ordered Sr₀.₅Ca₀.₅Mo₀.₅W₀.₅O₄ [I4̄]; GGA-PBEsol (remark: doubtful); average electron effective mass: 2.86 m₀
ordered Ge₀.₃₇₅Si₀.₆₂₅ [P3m1], neutral Ge vacancy (VGe) (site 2 of 3), 32-atom simulation cell, Si-rich chemical potentials; GGA-PBEsol; energy of formation: 3.2 eV